## MgCdSn2P4 (space group I-4), temperature: 300, mass of: Cd, mass: 300.0
Boltzmann equation in r2SCAN+rVV10, with Cd's mass set to 300 results
off-diagonal share of the phonon thermal conductivity at 300 K from r2SCAN Boltzmann transport with one atomic species assigned a different mass: 0.52 %
four-phonon contribution to the total scattering rate of heat-carrying phonons at 300 K with one element's mass modified (BTE, r2SCAN): 11.7 %
phonon mean free path at 50% cumulative lattice thermal conductivity at 300 K (BTE, r2SCAN, one element's mass changed): 354.3 nm
r2SCAN phonon thermal conductivity in the a direction at 300 K from Boltzmann transport theory with one element's mass artificially altered: 9.27 W/(m K)
b-axis lattice thermal conductivity at 300 K (BTE, r2SCAN) with the atomic mass of one element changed: 9.27 W/(m K)
r²SCAN Boltzmann transport lattice thermal conductivity κ$_{lat}$ along c at 300 K with an artificial mass for one element: 7.73 W/(m K)

## Al$_{2}$PbTe (space group I$\bar{4}$2d), temperature: 300, mass of: Al, mass: 114.8
Boltzmann equation in r2SCAN+rVV10, with Al's mass set to 114.8 results
off-diagonal share of the phonon thermal conductivity at 300 K from r2SCAN Boltzmann transport with one atomic species assigned a different mass: 1.62 %
four-phonon contribution to the total scattering rate of heat-carrying phonons at 300 K with one element's mass modified (BTE, r2SCAN): 16.5 %
phonon mean free path at 50% cumulative lattice thermal conductivity at 300 K (BTE, r2SCAN, one element's mass changed): 176.7 nm
r2SCAN phonon thermal conductivity in the a direction at 300 K from Boltzmann transport theory with one element's mass artificially altered: 5.91 W/(m K)
b-axis lattice thermal conductivity at 300 K (BTE, r2SCAN) with the atomic mass of one element changed: 5.91 W/(m K)
r²SCAN Boltzmann transport lattice thermal conductivity κ$_{lat}$ along c at 300 K with an artificial mass for one element: 5.30 W/(m K)

## chalcopyrite LiGaTe$_{2}$, temperature: 300, mass of: Li, mass: 107.9
Boltzmann equation in r2SCAN, with Li's mass set to 107.9 results
off-diagonal share of the phonon thermal conductivity at 300 K from r2SCAN Boltzmann transport with one atomic species assigned a different mass: 2.95 %
four-phonon contribution to the total scattering rate of heat-carrying phonons at 300 K with one element's mass modified (BTE, r2SCAN): 13.4 %
phonon mean free path at 50% cumulative lattice thermal conductivity at 300 K (BTE, r2SCAN, one element's mass changed): 98.1 nm
r2SCAN phonon thermal conductivity in the a direction at 300 K from Boltzmann transport theory with one element's mass artificially altered: 2.56 W/(m K)
b-axis lattice thermal conductivity at 300 K (BTE, r2SCAN) with the atomic mass of one element changed: 2.56 W/(m K)
r²SCAN Boltzmann transport lattice thermal conductivity κ$_{lat}$ along c at 300 K with an artificial mass for one element: 3.11 W/(m K)

## chalcopyrite CuAlSe2 (space group I-42d), temperature: 300, mass of: Cu, mass: 27.0
Boltzmann equation in r2SCAN+rVV10, with Cu's mass set to 27 results
off-diagonal share of the phonon thermal conductivity at 300 K from r2SCAN Boltzmann transport with one atomic species assigned a different mass: 0.76 %
four-phonon contribution to the total scattering rate of heat-carrying phonons at 300 K with one element's mass modified (BTE, r2SCAN): 20.8 %
phonon mean free path at 50% cumulative lattice thermal conductivity at 300 K (BTE, r2SCAN, one element's mass changed): 320.3 nm
r2SCAN phonon thermal conductivity in the a direction at 300 K from Boltzmann transport theory with one element's mass artificially altered: 15.46 W/(m K)
b-axis lattice thermal conductivity at 300 K (BTE, r2SCAN) with the atomic mass of one element changed: 15.46 W/(m K)
r²SCAN Boltzmann transport lattice thermal conductivity κ$_{lat}$ along c at 300 K with an artificial mass for one element: 15.92 W/(m K)

## chalcopyrite MgSiAs$_{2}$, temperature: 300, mass of: Mg, mass: 112.4
Boltzmann equation in r2SCAN, with Mg's mass set to 112.4 results
off-diagonal share of the phonon thermal conductivity at 300 K from r2SCAN Boltzmann transport with one atomic species assigned a different mass: 0.96 %
four-phonon contribution to the total scattering rate of heat-carrying phonons at 300 K with one element's mass modified (BTE, r2SCAN): 8.3 %
phonon mean free path at 50% cumulative lattice thermal conductivity at 300 K (BTE, r2SCAN, one element's mass changed): 254.4 nm
r2SCAN phonon thermal conductivity in the a direction at 300 K from Boltzmann transport theory with one element's mass artificially altered: 10.78 W/(m K)
b-axis lattice thermal conductivity at 300 K (BTE, r2SCAN) with the atomic mass of one element changed: 10.78 W/(m K)
r²SCAN Boltzmann transport lattice thermal conductivity κ$_{lat}$ along c at 300 K with an artificial mass for one element: 9.65 W/(m K)

## Be2SnSiP4 (space group I-4), temperature: 300, mass of: Sn, mass: 28.1
Boltzmann equation in r2SCAN, with Sn's mass set to 28.1 results
off-diagonal share of the phonon thermal conductivity at 300 K from r2SCAN Boltzmann transport with one atomic species assigned a different mass: 0.17 %
four-phonon contribution to the total scattering rate of heat-carrying phonons at 300 K with one element's mass modified (BTE, r2SCAN): 5.2 %
phonon mean free path at 50% cumulative lattice thermal conductivity at 300 K (BTE, r2SCAN, one element's mass changed): 349.5 nm
r2SCAN phonon thermal conductivity in the a direction at 300 K from Boltzmann transport theory with one element's mass artificially altered: 75.73 W/(m K)
b-axis lattice thermal conductivity at 300 K (BTE, r2SCAN) with the atomic mass of one element changed: 75.73 W/(m K)
r²SCAN Boltzmann transport lattice thermal conductivity κ$_{lat}$ along c at 300 K with an artificial mass for one element: 66.81 W/(m K)

## DySbO$_{4}$ (space group P$\bar{1}$), temperature: 300, mass of: Sb, mass: 180.9
Boltzmann equation in r2SCAN, with Sb's mass set to 180.9 results
off-diagonal share of the phonon thermal conductivity at 300 K from r2SCAN Boltzmann transport with one atomic species assigned a different mass: 6.21 %
four-phonon contribution to the total scattering rate of heat-carrying phonons at 300 K with one element's mass modified (BTE, r2SCAN): 5.6 %
phonon mean free path at 50% cumulative lattice thermal conductivity at 300 K (BTE, r2SCAN, one element's mass changed): 43.1 nm
r2SCAN phonon thermal conductivity in the a direction at 300 K from Boltzmann transport theory with one element's mass artificially altered: 6.46 W/(m K)
b-axis lattice thermal conductivity at 300 K (BTE, r2SCAN) with the atomic mass of one element changed: 6.09 W/(m K)
r²SCAN Boltzmann transport lattice thermal conductivity κ$_{lat}$ along c at 300 K with an artificial mass for one element: 4.15 W/(m K)

## SrGeO$_{3}$ (space group P$\bar{1}$), temperature: 300, mass of: Ge, mass: 28.1
Boltzmann equation in r2SCAN, with Ge's mass set to 28.1 results
off-diagonal share of the phonon thermal conductivity at 300 K from r2SCAN Boltzmann transport with one atomic species assigned a different mass: 16.69 %
four-phonon contribution to the total scattering rate of heat-carrying phonons at 300 K with one element's mass modified (BTE, r2SCAN): 6.3 %
phonon mean free path at 50% cumulative lattice thermal conductivity at 300 K (BTE, r2SCAN, one element's mass changed): 32.9 nm
r2SCAN phonon thermal conductivity in the a direction at 300 K from Boltzmann transport theory with one element's mass artificially altered: 1.96 W/(m K)
b-axis lattice thermal conductivity at 300 K (BTE, r2SCAN) with the atomic mass of one element changed: 2.06 W/(m K)
r²SCAN Boltzmann transport lattice thermal conductivity κ$_{lat}$ along c at 300 K with an artificial mass for one element: 2.22 W/(m K)

## Mg2Al2S5 (space group P-3m1), temperature: 300, mass of: Mg, mass: 87.6
Boltzmann equation in r2SCAN+rVV10, with Mg's mass set to 87.6 results
off-diagonal share of the phonon thermal conductivity at 300 K from r2SCAN Boltzmann transport with one atomic species assigned a different mass: 1.72 %
four-phonon contribution to the total scattering rate of heat-carrying phonons at 300 K with one element's mass modified (BTE, r2SCAN): 6.9 %
phonon mean free path at 50% cumulative lattice thermal conductivity at 300 K (BTE, r2SCAN, one element's mass changed): 30.5 nm
r2SCAN phonon thermal conductivity in the a direction at 300 K from Boltzmann transport theory with one element's mass artificially altered: 10.86 W/(m K)
b-axis lattice thermal conductivity at 300 K (BTE, r2SCAN) with the atomic mass of one element changed: 10.86 W/(m K)
r²SCAN Boltzmann transport lattice thermal conductivity κ$_{lat}$ along c at 300 K with an artificial mass for one element: 1.33 W/(m K)

## HgAl2Te4 (space group I-4), temperature: 300, mass of: Hg, mass: 65.0
Boltzmann equation in r2SCAN, with Hg's mass set to 65 results
off-diagonal share of the phonon thermal conductivity at 300 K from r2SCAN Boltzmann transport with one atomic species assigned a different mass: 1.58 %
four-phonon contribution to the total scattering rate of heat-carrying phonons at 300 K with one element's mass modified (BTE, r2SCAN): 13.1 %
phonon mean free path at 50% cumulative lattice thermal conductivity at 300 K (BTE, r2SCAN, one element's mass changed): 77.5 nm
r2SCAN phonon thermal conductivity in the a direction at 300 K from Boltzmann transport theory with one element's mass artificially altered: 3.05 W/(m K)
b-axis lattice thermal conductivity at 300 K (BTE, r2SCAN) with the atomic mass of one element changed: 3.05 W/(m K)
r²SCAN Boltzmann transport lattice thermal conductivity κ$_{lat}$ along c at 300 K with an artificial mass for one element: 3.26 W/(m K)

## ordered Mg$_{0.5}$Hg$_{0.5}$Te (space group I$\bar{4}$2d), temperature: 300, mass of: Mg, mass: 200.6
Boltzmann equation in r2SCAN, with Mg's mass set to 200.6 results
off-diagonal share of the phonon thermal conductivity at 300 K from r2SCAN Boltzmann transport with one atomic species assigned a different mass: 7.19 %
four-phonon contribution to the total scattering rate of heat-carrying phonons at 300 K with one element's mass modified (BTE, r2SCAN): 36.9 %
phonon mean free path at 50% cumulative lattice thermal conductivity at 300 K (BTE, r2SCAN, one element's mass changed): 41.8 nm
r2SCAN phonon thermal conductivity in the a direction at 300 K from Boltzmann transport theory with one element's mass artificially altered: 1.14 W/(m K)
b-axis lattice thermal conductivity at 300 K (BTE, r2SCAN) with the atomic mass of one element changed: 1.14 W/(m K)
r²SCAN Boltzmann transport lattice thermal conductivity κ$_{lat}$ along c at 300 K with an artificial mass for one element: 1.18 W/(m K)

## RaY2F8 (space group C2/m, #12), temperature: 300, mass of: Ra, mass: 137.3
Boltzmann equation in r2SCAN, with Ra's mass set to 137.3 results
off-diagonal share of the phonon thermal conductivity at 300 K from r2SCAN Boltzmann transport with one atomic species assigned a different mass: 13.00 %
four-phonon contribution to the total scattering rate of heat-carrying phonons at 300 K with one element's mass modified (BTE, r2SCAN): 7.0 %
phonon mean free path at 50% cumulative lattice thermal conductivity at 300 K (BTE, r2SCAN, one element's mass changed): 13.0 nm
r2SCAN phonon thermal conductivity in the a direction at 300 K from Boltzmann transport theory with one element's mass artificially altered: 3.23 W/(m K)
b-axis lattice thermal conductivity at 300 K (BTE, r2SCAN) with the atomic mass of one element changed: 2.91 W/(m K)
r²SCAN Boltzmann transport lattice thermal conductivity κ$_{lat}$ along c at 300 K with an artificial mass for one element: 3.64 W/(m K)

## Zn$_{2}$Ge$_{2}$AsP$_{3}$ (space group C2), temperature: 300, mass of: As, mass: 31.0
Boltzmann equation in r2SCAN, with As's mass set to 31 results
off-diagonal share of the phonon thermal conductivity at 300 K from r2SCAN Boltzmann transport with one atomic species assigned a different mass: 0.00 %
four-phonon contribution to the total scattering rate of heat-carrying phonons at 300 K with one element's mass modified (BTE, r2SCAN): 9.0 %
phonon mean free path at 50% cumulative lattice thermal conductivity at 300 K (BTE, r2SCAN, one element's mass changed): 446.7 nm
r2SCAN phonon thermal conductivity in the a direction at 300 K from Boltzmann transport theory with one element's mass artificially altered: 38.34 W/(m K)
b-axis lattice thermal conductivity at 300 K (BTE, r2SCAN) with the atomic mass of one element changed: 34.58 W/(m K)
r²SCAN Boltzmann transport lattice thermal conductivity κ$_{lat}$ along c at 300 K with an artificial mass for one element: 38.10 W/(m K)

## Cu$_{2}$BeSnTe$_{4}$ (space group I$\bar{4}$), temperature: 300, mass of: Be, mass: 65.4
Boltzmann equation in r2SCAN, with Be's mass set to 65.4 results
off-diagonal share of the phonon thermal conductivity at 300 K from r2SCAN Boltzmann transport with one atomic species assigned a different mass: 0.96 %
four-phonon contribution to the total scattering rate of heat-carrying phonons at 300 K with one element's mass modified (BTE, r2SCAN): 12.8 %
phonon mean free path at 50% cumulative lattice thermal conductivity at 300 K (BTE, r2SCAN, one element's mass changed): 108.7 nm
r2SCAN phonon thermal conductivity in the a direction at 300 K from Boltzmann transport theory with one element's mass artificially altered: 8.87 W/(m K)
b-axis lattice thermal conductivity at 300 K (BTE, r2SCAN) with the atomic mass of one element changed: 8.87 W/(m K)
r²SCAN Boltzmann transport lattice thermal conductivity κ$_{lat}$ along c at 300 K with an artificial mass for one element: 7.63 W/(m K)

## M-type LuTaO$_{4}$, temperature: 300, mass of: Ta, mass: 92.9
Boltzmann equation in r2SCAN, with Ta's mass set to 92.9 results
off-diagonal share of the phonon thermal conductivity at 300 K from r2SCAN Boltzmann transport with one atomic species assigned a different mass: 6.99 %
four-phonon contribution to the total scattering rate of heat-carrying phonons at 300 K with one element's mass modified (BTE, r2SCAN): 5.3 %
phonon mean free path at 50% cumulative lattice thermal conductivity at 300 K (BTE, r2SCAN, one element's mass changed): 26.6 nm
r2SCAN phonon thermal conductivity in the a direction at 300 K from Boltzmann transport theory with one element's mass artificially altered: 6.34 W/(m K)
b-axis lattice thermal conductivity at 300 K (BTE, r2SCAN) with the atomic mass of one element changed: 4.53 W/(m K)
r²SCAN Boltzmann transport lattice thermal conductivity κ$_{lat}$ along c at 300 K with an artificial mass for one element: 6.49 W/(m K)

## Al2SiO4F2 (space group Pnma), temperature: 300, mass of: Si, mass: 72.6
Boltzmann equation in r2SCAN, with Si's mass set to 72.6 results
off-diagonal share of the phonon thermal conductivity at 300 K from r2SCAN Boltzmann transport with one atomic species assigned a different mass: 2.62 %
four-phonon contribution to the total scattering rate of heat-carrying phonons at 300 K with one element's mass modified (BTE, r2SCAN): 2.1 %
phonon mean free path at 50% cumulative lattice thermal conductivity at 300 K (BTE, r2SCAN, one element's mass changed): 102.6 nm
r2SCAN phonon thermal conductivity in the a direction at 300 K from Boltzmann transport theory with one element's mass artificially altered: 26.78 W/(m K)
b-axis lattice thermal conductivity at 300 K (BTE, r2SCAN) with the atomic mass of one element changed: 23.21 W/(m K)
r²SCAN Boltzmann transport lattice thermal conductivity κ$_{lat}$ along c at 300 K with an artificial mass for one element: 26.33 W/(m K)

## Mg2Sn2As3P (space group C2), temperature: 300, mass of: Mg, mass: 118.7
Boltzmann equation in r2SCAN, with Mg's mass set to 118.7 results
off-diagonal share of the phonon thermal conductivity at 300 K from r2SCAN Boltzmann transport with one atomic species assigned a different mass: 0.48 %
four-phonon contribution to the total scattering rate of heat-carrying phonons at 300 K with one element's mass modified (BTE, r2SCAN): 10.1 %
phonon mean free path at 50% cumulative lattice thermal conductivity at 300 K (BTE, r2SCAN, one element's mass changed): 309.9 nm
r2SCAN phonon thermal conductivity in the a direction at 300 K from Boltzmann transport theory with one element's mass artificially altered: 13.72 W/(m K)
b-axis lattice thermal conductivity at 300 K (BTE, r2SCAN) with the atomic mass of one element changed: 12.34 W/(m K)
r²SCAN Boltzmann transport lattice thermal conductivity κ$_{lat}$ along c at 300 K with an artificial mass for one element: 12.06 W/(m K)

## CaCu$_{2}$O$_{4}$ (space group I4$_{1}$/a), temperature: 300, mass of: Ca, mass: 300.0
Boltzmann equation in r2SCAN, with Ca's mass set to 300 results
off-diagonal share of the phonon thermal conductivity at 300 K from r2SCAN Boltzmann transport with one atomic species assigned a different mass: 2.39 %
four-phonon contribution to the total scattering rate of heat-carrying phonons at 300 K with one element's mass modified (BTE, r2SCAN): 4.7 %
phonon mean free path at 50% cumulative lattice thermal conductivity at 300 K (BTE, r2SCAN, one element's mass changed): 176.1 nm
r2SCAN phonon thermal conductivity in the a direction at 300 K from Boltzmann transport theory with one element's mass artificially altered: 9.65 W/(m K)
b-axis lattice thermal conductivity at 300 K (BTE, r2SCAN) with the atomic mass of one element changed: 9.65 W/(m K)
r²SCAN Boltzmann transport lattice thermal conductivity κ$_{lat}$ along c at 300 K with an artificial mass for one element: 12.01 W/(m K)

## CaSeO3 (space group P21/c), temperature: 300, mass of: Se, mass: 179.7
Boltzmann equation in r2SCAN, with Se's mass set to 179.7 results
off-diagonal share of the phonon thermal conductivity at 300 K from r2SCAN Boltzmann transport with one atomic species assigned a different mass: 11.66 %
four-phonon contribution to the total scattering rate of heat-carrying phonons at 300 K with one element's mass modified (BTE, r2SCAN): 7.0 %
phonon mean free path at 50% cumulative lattice thermal conductivity at 300 K (BTE, r2SCAN, one element's mass changed): 25.4 nm
r2SCAN phonon thermal conductivity in the a direction at 300 K from Boltzmann transport theory with one element's mass artificially altered: 2.02 W/(m K)
b-axis lattice thermal conductivity at 300 K (BTE, r2SCAN) with the atomic mass of one element changed: 3.19 W/(m K)
r²SCAN Boltzmann transport lattice thermal conductivity κ$_{lat}$ along c at 300 K with an artificial mass for one element: 2.89 W/(m K)

## pyrochlore La$_{2}$Sn$_{2}$O$_{7}$, temperature: 300, mass of: La, mass: 175.0
Boltzmann equation in r2SCAN, with La's mass set to 175 results
off-diagonal share of the phonon thermal conductivity at 300 K from r2SCAN Boltzmann transport with one atomic species assigned a different mass: 6.06 %
four-phonon contribution to the total scattering rate of heat-carrying phonons at 300 K with one element's mass modified (BTE, r2SCAN): 6.5 %
phonon mean free path at 50% cumulative lattice thermal conductivity at 300 K (BTE, r2SCAN, one element's mass changed): 108.8 nm
r2SCAN phonon thermal conductivity in the a direction at 300 K from Boltzmann transport theory with one element's mass artificially altered: 6.94 W/(m K)
b-axis lattice thermal conductivity at 300 K (BTE, r2SCAN) with the atomic mass of one element changed: 6.94 W/(m K)
r²SCAN Boltzmann transport lattice thermal conductivity κ$_{lat}$ along c at 300 K with an artificial mass for one element: 6.94 W/(m K)

## Al$_{2}$SnTe (space group I$\bar{4}$2d), temperature: 300, mass of: Al, mass: 69.7
Boltzmann equation in r2SCAN+rVV10, with Al's mass set to 69.7 results
off-diagonal share of the phonon thermal conductivity at 300 K from r2SCAN Boltzmann transport with one atomic species assigned a different mass: 1.32 %
four-phonon contribution to the total scattering rate of heat-carrying phonons at 300 K with one element's mass modified (BTE, r2SCAN): 12.6 %
phonon mean free path at 50% cumulative lattice thermal conductivity at 300 K (BTE, r2SCAN, one element's mass changed): 215.0 nm
r2SCAN phonon thermal conductivity in the a direction at 300 K from Boltzmann transport theory with one element's mass artificially altered: 12.93 W/(m K)
b-axis lattice thermal conductivity at 300 K (BTE, r2SCAN) with the atomic mass of one element changed: 12.93 W/(m K)
r²SCAN Boltzmann transport lattice thermal conductivity κ$_{lat}$ along c at 300 K with an artificial mass for one element: 11.37 W/(m K)

## CsCu$_{2}$TaSe$_{4}$ (space group Ama2), temperature: 300, mass of: Cs, mass: 39.1
Boltzmann equation in r2SCAN, with Cs's mass set to 39.1 results
off-diagonal share of the phonon thermal conductivity at 300 K from r2SCAN Boltzmann transport with one atomic species assigned a different mass: 7.97 %
four-phonon contribution to the total scattering rate of heat-carrying phonons at 300 K with one element's mass modified (BTE, r2SCAN): 15.5 %
phonon mean free path at 50% cumulative lattice thermal conductivity at 300 K (BTE, r2SCAN, one element's mass changed): 15.9 nm
r2SCAN phonon thermal conductivity in the a direction at 300 K from Boltzmann transport theory with one element's mass artificially altered: 0.66 W/(m K)
b-axis lattice thermal conductivity at 300 K (BTE, r2SCAN) with the atomic mass of one element changed: 0.26 W/(m K)
r²SCAN Boltzmann transport lattice thermal conductivity κ$_{lat}$ along c at 300 K with an artificial mass for one element: 1.48 W/(m K)

## In$_{2}$O$_{3}$ (space group Pbcn), temperature: 300, grain: 20, mass of: In, mass: 69.7
Boltzmann equation in r2SCAN, with In's mass set to 69.7 results
off-diagonal share of the phonon thermal conductivity at 300 K from r2SCAN Boltzmann transport with one atomic species assigned a different mass: 4.00 %
four-phonon contribution to the total scattering rate of heat-carrying phonons at 300 K with one element's mass modified (BTE, r2SCAN): 3.0 %
phonon mean free path at 50% cumulative lattice thermal conductivity at 300 K (BTE, r2SCAN, one element's mass changed): 74.2 nm
r2SCAN phonon thermal conductivity in the a direction at 300 K from Boltzmann transport theory with one element's mass artificially altered: 12.58 W/(m K)
b-axis lattice thermal conductivity at 300 K (BTE, r2SCAN) with the atomic mass of one element changed: 13.18 W/(m K)
r²SCAN Boltzmann transport lattice thermal conductivity κ$_{lat}$ along c at 300 K with an artificial mass for one element: 12.78 W/(m K)

## KLiTe (space group P4/nmm), temperature: 300, mass of: Li, mass: 24.3
Boltzmann equation in r2SCAN, with Li's mass set to 24.3 results
off-diagonal share of the phonon thermal conductivity at 300 K from r2SCAN Boltzmann transport with one atomic species assigned a different mass: 4.59 %
four-phonon contribution to the total scattering rate of heat-carrying phonons at 300 K with one element's mass modified (BTE, r2SCAN): 9.8 %
phonon mean free path at 50% cumulative lattice thermal conductivity at 300 K (BTE, r2SCAN, one element's mass changed): 15.4 nm
r2SCAN phonon thermal conductivity in the a direction at 300 K from Boltzmann transport theory with one element's mass artificially altered: 1.95 W/(m K)
b-axis lattice thermal conductivity at 300 K (BTE, r2SCAN) with the atomic mass of one element changed: 1.95 W/(m K)
r²SCAN Boltzmann transport lattice thermal conductivity κ$_{lat}$ along c at 300 K with an artificial mass for one element: 1.13 W/(m K)

## CaAl$_{2}$O$_{4}$ (space group P2$_{1}$/m), temperature: 300, mass of: Al, mass: 12.0
Boltzmann equation in r2SCAN, with Al's mass set to 12 results
off-diagonal share of the phonon thermal conductivity at 300 K from r2SCAN Boltzmann transport with one atomic species assigned a different mass: 3.29 %
four-phonon contribution to the total scattering rate of heat-carrying phonons at 300 K with one element's mass modified (BTE, r2SCAN): 3.8 %
phonon mean free path at 50% cumulative lattice thermal conductivity at 300 K (BTE, r2SCAN, one element's mass changed): 36.2 nm
r2SCAN phonon thermal conductivity in the a direction at 300 K from Boltzmann transport theory with one element's mass artificially altered: 21.05 W/(m K)
b-axis lattice thermal conductivity at 300 K (BTE, r2SCAN) with the atomic mass of one element changed: 18.32 W/(m K)
r²SCAN Boltzmann transport lattice thermal conductivity κ$_{lat}$ along c at 300 K with an artificial mass for one element: 13.32 W/(m K)

## CsAlSiO$_{4}$ (space group Pna2$_{1}$), temperature: 300, mass of: Cs, mass: 39.0
Boltzmann equation in r2SCAN, with Cs's mass set to 39 results
off-diagonal share of the phonon thermal conductivity at 300 K from r2SCAN Boltzmann transport with one atomic species assigned a different mass: 27.82 %
four-phonon contribution to the total scattering rate of heat-carrying phonons at 300 K with one element's mass modified (BTE, r2SCAN): 24.0 %
phonon mean free path at 50% cumulative lattice thermal conductivity at 300 K (BTE, r2SCAN, one element's mass changed): 2.5 nm
r2SCAN phonon thermal conductivity in the a direction at 300 K from Boltzmann transport theory with one element's mass artificially altered: 1.07 W/(m K)
b-axis lattice thermal conductivity at 300 K (BTE, r2SCAN) with the atomic mass of one element changed: 2.64 W/(m K)
r²SCAN Boltzmann transport lattice thermal conductivity κ$_{lat}$ along c at 300 K with an artificial mass for one element: 2.74 W/(m K)

## mullite-type Bi$_{2}$Al$_{4}$O$_{9}$, temperature: 300, mass of: Bi, mass: 40.0
Boltzmann equation in r2SCAN, with Bi's mass set to 40 results
off-diagonal share of the phonon thermal conductivity at 300 K from r2SCAN Boltzmann transport with one atomic species assigned a different mass: 5.86 %
four-phonon contribution to the total scattering rate of heat-carrying phonons at 300 K with one element's mass modified (BTE, r2SCAN): 4.8 %
phonon mean free path at 50% cumulative lattice thermal conductivity at 300 K (BTE, r2SCAN, one element's mass changed): 68.6 nm
r2SCAN phonon thermal conductivity in the a direction at 300 K from Boltzmann transport theory with one element's mass artificially altered: 8.45 W/(m K)
b-axis lattice thermal conductivity at 300 K (BTE, r2SCAN) with the atomic mass of one element changed: 10.81 W/(m K)
r²SCAN Boltzmann transport lattice thermal conductivity κ$_{lat}$ along c at 300 K with an artificial mass for one element: 12.21 W/(m K)

## Cd$_{3}$BeTe$_{4}$ (space group I$\bar{4}$2m), temperature: 300, mass of: Cd, mass: 300.0
Boltzmann equation in r2SCAN, with Cd's mass set to 300 results
off-diagonal share of the phonon thermal conductivity at 300 K from r2SCAN Boltzmann transport with one atomic species assigned a different mass: 1.73 %
four-phonon contribution to the total scattering rate of heat-carrying phonons at 300 K with one element's mass modified (BTE, r2SCAN): 16.3 %
phonon mean free path at 50% cumulative lattice thermal conductivity at 300 K (BTE, r2SCAN, one element's mass changed): 191.8 nm
r2SCAN phonon thermal conductivity in the a direction at 300 K from Boltzmann transport theory with one element's mass artificially altered: 2.84 W/(m K)
b-axis lattice thermal conductivity at 300 K (BTE, r2SCAN) with the atomic mass of one element changed: 2.84 W/(m K)
r²SCAN Boltzmann transport lattice thermal conductivity κ$_{lat}$ along c at 300 K with an artificial mass for one element: 2.49 W/(m K)

## Sr$_{3}$GeBr$_{2}$ (space group C2/m), temperature: 300, mass of: Br, mass: 20.0
Boltzmann equation in r2SCAN, with Br's mass set to 20 results
off-diagonal share of the phonon thermal conductivity at 300 K from r2SCAN Boltzmann transport with one atomic species assigned a different mass: 24.49 %
four-phonon contribution to the total scattering rate of heat-carrying phonons at 300 K with one element's mass modified (BTE, r2SCAN): 15.9 %
phonon mean free path at 50% cumulative lattice thermal conductivity at 300 K (BTE, r2SCAN, one element's mass changed): 10.0 nm
r2SCAN phonon thermal conductivity in the a direction at 300 K from Boltzmann transport theory with one element's mass artificially altered: 0.76 W/(m K)
b-axis lattice thermal conductivity at 300 K (BTE, r2SCAN) with the atomic mass of one element changed: 0.62 W/(m K)
r²SCAN Boltzmann transport lattice thermal conductivity κ$_{lat}$ along c at 300 K with an artificial mass for one element: 0.52 W/(m K)

## Li$_{2}$SrSiO$_{4}$ (space group I$\bar{4}$2m), temperature: 300, mass of: Sr, mass: 40.1
Boltzmann equation in r2SCAN, with Sr's mass set to 40.1 results
off-diagonal share of the phonon thermal conductivity at 300 K from r2SCAN Boltzmann transport with one atomic species assigned a different mass: 5.23 %
four-phonon contribution to the total scattering rate of heat-carrying phonons at 300 K with one element's mass modified (BTE, r2SCAN): 6.2 %
phonon mean free path at 50% cumulative lattice thermal conductivity at 300 K (BTE, r2SCAN, one element's mass changed): 19.3 nm
r2SCAN phonon thermal conductivity in the a direction at 300 K from Boltzmann transport theory with one element's mass artificially altered: 7.33 W/(m K)
b-axis lattice thermal conductivity at 300 K (BTE, r2SCAN) with the atomic mass of one element changed: 7.33 W/(m K)
r²SCAN Boltzmann transport lattice thermal conductivity κ$_{lat}$ along c at 300 K with an artificial mass for one element: 5.40 W/(m K)

## CuBe$_{2}$GaTe$_{4}$ (space group I$\bar{4}$2m), temperature: 300, mass of: Be, mass: 65.4
Boltzmann equation in r2SCAN+rVV10, with Be's mass set to 65.4 results
off-diagonal share of the phonon thermal conductivity at 300 K from r2SCAN Boltzmann transport with one atomic species assigned a different mass: 0.60 %
four-phonon contribution to the total scattering rate of heat-carrying phonons at 300 K with one element's mass modified (BTE, r2SCAN): 11.7 %
phonon mean free path at 50% cumulative lattice thermal conductivity at 300 K (BTE, r2SCAN, one element's mass changed): 118.7 nm
r2SCAN phonon thermal conductivity in the a direction at 300 K from Boltzmann transport theory with one element's mass artificially altered: 18.05 W/(m K)
b-axis lattice thermal conductivity at 300 K (BTE, r2SCAN) with the atomic mass of one element changed: 18.05 W/(m K)
r²SCAN Boltzmann transport lattice thermal conductivity κ$_{lat}$ along c at 300 K with an artificial mass for one element: 15.86 W/(m K)

## CaSiTeO$_{6}$ (space group P312), temperature: 300, grain: 20, mass of: Ca, mass: 137.3
Boltzmann equation in r2SCAN, with Ca's mass set to 137.3 results
off-diagonal share of the phonon thermal conductivity at 300 K from r2SCAN Boltzmann transport with one atomic species assigned a different mass: 1.35 %
four-phonon contribution to the total scattering rate of heat-carrying phonons at 300 K with one element's mass modified (BTE, r2SCAN): 5.5 %
phonon mean free path at 50% cumulative lattice thermal conductivity at 300 K (BTE, r2SCAN, one element's mass changed): 35.4 nm
r2SCAN phonon thermal conductivity in the a direction at 300 K from Boltzmann transport theory with one element's mass artificially altered: 12.45 W/(m K)
b-axis lattice thermal conductivity at 300 K (BTE, r2SCAN) with the atomic mass of one element changed: 12.45 W/(m K)
r²SCAN Boltzmann transport lattice thermal conductivity κ$_{lat}$ along c at 300 K with an artificial mass for one element: 6.21 W/(m K)